DFT results

YPa3N6 in Ia-3, neutral N vacancy by r2SCAN => vacancy-induced change in total magnetic moment 0.50 Bohr magnetons